When a neutral niobium vacancy (Vac_Nb) in NbVO5 [Cc, No. 9] (28-atom host supercell) is calculated with DFT (LDA) (remark: doubtful), the net spin magnetisation per cell is 5 μ_B and the max. atomic spin moment ms is 1.112 μ_B.
When boron-site germanium (Ge_B) in a sheet of boron nitride (substitution level 1/16) is calculated with DFT-PBE, the net spin magnetisation per cell is 1 μ_B and the max. atomic spin moment ms is 0.178 μ_B.